{"compound": "gaseous Cu(C2H4)", "system": "name: (ethylene)copper", "method": "ωB97M-V without VV10//ωB97X-D3(BJ)", "permanent dipole moment (PDM) [D]": 2.89}
{"compound": "one aluminum atom incorporated on the titanium sublattice of Ti₅Si₃ at 0.2 Å below the Si/Ti-terminated (0001) face", "method": "BEEF-vdW on rescaled rev-vdW-DF2 geometries", "remark": "the same calculation in rev-vdW-DF2 missed its lab check on pure metals; reference state: run without spin, though it may be magnetic", "segregation energy ΔE_seg referenced to a like site 5.1 Å beneath the surface (negative values favour this site) [eV]": -1.09}
{"compound": "a-SiO₂ after densification", "system": "one He atom, at one cell's lowest site, centred 3.02 Å from the nearest atom of the undisturbed glass, closest contact He to O 3.03 Å", "method": "r2SCAN on r2SCAN+rVV10 geometries", "remark": "not checked against measurements; the glass is a bond-switching model", "insertion energy (from the gas phase, negative when bound) [eV]": -0.01}
{"compound": "monoclinic Hf₀.₅Zr₀.₅O₂ (P21/c) alloyed with Ge at 6.25% of the metal sites", "system": "clamped to the polar phase's (001) plane at 0% biaxial strain, in its own lowest orientation, one quasi-random Hf15Zr15Ge2O64 cell", "method": "r2SCAN+rVV10", "calculated density [g/cm^3]": 7.866, "ω_eff of the polar phonons [cm^-1]": 340}
{"compound": "product complex of the gas-phase reaction CoCp(CO)2 + Si(NH2)4 → Co(NH2)(CO)2 + Si(NH2)3(cyclo[CHCHCHCHCH])", "system": "singlet; second reactant: a molecular model of an amino group; surface modeled: silicon nitride", "method": "PW6B95-D3(BJ)//ωB97X-D3(BJ)", "remark": "not checked against measurements", "298 K enthalpy referenced to the isolated reactants [kJ mol⁻¹]": 131.1}
{"compound": "dissociation of rearranged SiClI₃⁺ into SiClI₂⁺ and I in the gas phase", "method": "ωB97M-V//ωB97X-D3(BJ)", "remark": "not checked against measurements", "dissociation energy (T = 0 K) [eV]": 0.93}
{"compound": "Nb₂AlC MAX phase", "system": "r2SCAN structure", "method": "PBEsol + Boltzmann transport with a constant relaxation time", "remark": "the same calculation in r2SCAN missed its lab check on Hall coefficients for a constant mean free path; so anisotropic that a polycrystal's value can lie far from the mean", "ordinary Hall coefficient for B ∥ a and ωcτ ≪ 1 at 295 K (RH < 0 for electrons) [×10⁻¹⁰ m³/C]": -3.91, "weak-field ordinary Hall constant at 295 K for a c-axis field (positive if hole-like) [×10⁻¹⁰ m³/C]": -0.219, "295 K ordinary Hall coeff. (low field, avg. over directions, − for electrons, + for holes) [×10⁻¹⁰ m³/C]": -2.68}
{"compound": "the reaction CHCHCC(C)O* + O* → CCHCC(C)O* + OH* on Ir(211)", "method": "harmonic transition-state theory on rev-vdW-DF2", "remark": "this method missed its lab check on barriers", "base-10 logarithm of the per-site forward rate constant in s⁻¹ at 200 °C and unit coverages": -6.7, "base-10 logarithm of the per-site forward rate constant in s⁻¹ at 300 °C and unit coverages": -3.3, "base-10 logarithm of the per-site forward rate constant in s⁻¹ at 400 °C and unit coverages": -0.9, "log10 of the reverse rate constant in s⁻¹ at 300 °C, per site at unit coverages": -1.0}
{"compound": "β-Si₃N₄(0001) with NH₂ and NH coverages of 6.0 and 6.0 nm⁻²", "system": "band of the bend of NH bonded to two Si (the highest in wavenumber of 3 such; one mode per cell) at the reacting site after the step N-H* + SiMe3Cl → N-SiMe2Cl* + CH4, 1.5 nm² cell", "method": "r2SCAN+rVV10", "remark": "not checked against measurements; the product may have lower forms", "out-of-plane IR intensity per cell [km/mol]": 89}
{"compound": "bare (011̄2) face of alpha-phase Fe₂O₃", "system": "reaction Fe* + NbF5(g) → [1 Nb in Fe's place, with 2 F adsorbed]* + FeF3(g) at a top Fe atom (originally bonded to 5 O), 1.35 nm² cell", "method": "rev-vdW-DF2//r2SCAN+rVV10", "remark": "not checked against measurements", "reaction energy of the conversion [eV]": 0.81}
{"compound": "*CF₂CCHCCF → *CCCHCCF₂ + *F on theta-CuAl₂(001) (Al-terminated)", "method": "r2SCAN+rVV10//rev-vdW-DF2", "remark": "not checked against measurements", "reaction energy E_rxn, non-interacting separate adsorbates [eV]": -2.16}
{"compound": "amorphous InGaZnO4 of low density (5.53 g/cm³)", "system": "H atom (neighbours In at 1.81 Å (which has 5 O), In at 2.04 Å (5 O); nearest O at 2.44 and 2.50 Å) at interstitial H (charge -1; as H on metal; nearest metals In at 1.8 Å, In at 2.0 Å, In at 3.3 Å, Zn at 3.4 Å and Ga at 3.4 Å)", "method": "HSE06 on r2SCAN geometries", "remark": "such values missed their lab check, which had only other elements; a learned potential made the glass; usually not the lowest form at this charge", "²H quadrupole coupling C_Q (eQV_zz/h) [MHz]": 0.050, "EFG tensor asymmetry": 0.45}
{"compound": "gaseous BeH2⁺", "system": "doublet, in loosely held pieces, cation of: beryllium dihydride", "method": "ωB97X-D3(BJ)", "harm. freq. (mode 1/3, ascending) [cm^-1]": 639, "harm. freq. (mode 2/3, ascending) [cm^-1]": 714, "harm. freq. (mode 3/3, ascending) [cm^-1]": 4078}
{"compound": "elemental silicon-I", "system": "O-Se pair (Oᵢ–Se(Si)), charge +1, Cs symmetry, local vibrational mode: the 2nd highest of 2, mostly of atoms other than the defect's O", "method": "r2SCAN meta-GGA", "ν_harm(¹⁸O) − ν_harm(¹⁶O) for isotopic substitution of the defect O [cm^-1]": -3.0}
{"compound": "aqueous conversion of [Ni(HO2)2(H2O)4] (octahedral, triplet, ligand bound by 2 O, protonated at O ×2) to [Ni(HO2)(H2O2)(OH)(H2O)3] (octahedral, triplet, ligand bound by 2 OH, protonated at O and coordinated O ×2)", "system": "balanced by liquid water; ligand, in any protonation state: peroxide", "method": "PBE0-D3(BJ)/SMD//B3LYP-D4 with no outer waters", "remark": "not checked against measurements", "ΔG° at 25 °C [kJ mol⁻¹]": 2.0}
{"compound": "gas-phase ligand exchange Pt(MeCp)(CH3)3 + AlH(CH3)2 → PtH(MeCp)(CH3)2 + Al(CH3)3", "method": "PBE0-D3(BJ)//ωB97X-D3(BJ)", "remark": "not checked against measurements", "enthalpy change at 298 K from the separated reactants to the singlet activated complex of step 1 of 2 [kJ mol⁻¹]": 23.6}